orthorhombic WRuAl<sub>2</sub> (Cmcm) was studied in r2SCAN, where its softest optical mode frequency at q = 0 (negative if unstable) equals -44.82 cm-1.
Within r2SCAN, monoclinic ordered In<sub>0.25</sub>Ga<sub>0.75</sub>N (Pm) is found to have a maximum zone-centre vibrational frequency of the computational cell of 704.1 cm-1.
YRuIn5 (P4/mmm) was studied in SCAN, where its cell volume per atom equals 22.5 Å3/atom.
monoclinic Na<sub>3</sub>Ti<sub>2</sub>CoO<sub>6</sub> (C2/m) was studied in SevenNet-0 (machine-learned potential), where its incompressibility equals 100 GPa.
tetragonal KCsMg<sub>2</sub>As<sub>2</sub> (P4mm) was studied in HSE06, where its calculated min. direct gap equals 1.786 eV.
Within HSE06, cubic Cs<sub>2</sub>Pt (Fm-3m) is found to have a calculated min. direct gap of 2.244 eV.
rhombohedral CdHg<sub>2</sub>Mn<sub>2</sub>O<sub>5</sub> (R3m) was studied in r2SCAN, where its calculated density equals 7.634 g/cm³, its average nearest-neighbor distance equals 2.082 Å, its lattice constant a equals 3.468 Å, its cell length c equals 44.07 Å and its average distance from the Mn site to its 4 nearest neighbors equals 2.035 Å.
tetragonal Hf<sub>2</sub>Ta<sub>2</sub>C<sub>3</sub> (I4/mmm) was studied in PBEsol, where its ρ(300 K) equals 43.1 uOhm cm.
Sc3Al (I4/mmm) was studied in PBEsol, where its N(E) within ~0.2 eV of E<sub>F</sub> equals 1.329 states/eV per atom, its average electron speed at the Fermi level equals 1.930 10⁵ m/s, its directionally averaged bare plasma frequency equals 3.026 eV, its intraband plasma energy for polarisation parallel to the basal plane equals 2.783 eV, its c-axis unscreened plasma energy equals 3.460 eV and its direction-averaged ρλ equals 14.39 10⁻¹⁶ Ω m².
Within MACE-MPA-0 (machine-learned potential), rhombohedral ordered In<sub>0.4</sub>Al<sub>0.6</sub>P (R-3m) is found to have a cell volume per atom of 18.1 Å3/atom.
Cu2InGaSe2Te2 (C2) (-1.5% biaxial strain in the (001) plane) was studied in PET-OMAD-S (machine-learned potential), where its strain energy equals 3.373 meV/atom and its half-trace of the in-plane stress tensor (compression negative) equals -1.440 GPa.
Within MS-B86bl, rhombohedral ScAgSe<sub>2</sub> (R3m) is found to have a calculated band-gap energy of 1.16 eV.
Within PBEsol, Cu2PS4 (I-42m) is found to have an incompressibility of 47 GPa.
MgAgGaTe3 (Cm) was studied in PBEsol (remark: doubtful: the gap is so narrow that the bands may be inverted), where its CBM effective mass equals 0.07 m₀.
Within PET-OMAD-S+D3(BJ) (machine-learned potential), monoclinic W<sub>2</sub>MoS<sub>5</sub>Se (Cm) is found to have a Voigt–Reuss–Hill shear modulus of 53.29 GPa, a Hill-averaged Young's modulus of 131.1 GPa and an isotropic Poisson ratio (VRH) of 0.230.
tetragonal ordered Sc<sub>0.8</sub>Al<sub>0.2</sub>N (I4/m) was studied in r2SCAN, where its formation enthalpy equals -1.98 eV/atom.
Within B1WC, orthorhombic In<sub>3</sub>GaP<sub>3</sub>Sb (Pmm2) is found to have a calculated min. direct gap of 0.536 eV.
tetragonal PoGa<sub>2</sub>Te<sub>4</sub> (I4/m) was studied in r2SCAN+D3(BJ) (remark: doubtful), where its hole effective mass (harmonic mean over directions) equals 0.435 m₀.
trigonal PdIn<sub>2</sub>SnBi (P3m1) was studied in optB88-vdW, where its N(E) within ~0.2 eV of E<sub>F</sub> equals 0.492 states/eV per atom.
monoclinic In<sub>3</sub>Al<sub>2</sub>GaP<sub>5</sub>Bi (Cm) was studied in r2SCAN, where its formation enthalpy equals -0.36 eV/atom.
Within PET-MAD-S 1.6 (machine-learned potential), monoclinic Ba<sub>3</sub>SrAsSbBr<sub>2</sub> (Pm) is found to have a formation enthalpy of -1.90 eV/atom.
Within r2SCAN, MnP-type CoAs is found to have a formation enthalpy of -0.20 eV/atom. In the lab, CoAs (Pnma) shows a formation enthalpy of -40.6 kJ/mol (298.15 K).
chalcopyrite-type CuPN<sub>2</sub> (+0.75% [110] uniaxial strain) was studied in HSE06, where its calculated band-gap energy equals 3.31 eV.
trigonal InGa<sub>2</sub>AlAs<sub>4</sub> (P3m1) was studied in LDA, where its cell volume per atom equals 23.5 Å3/atom.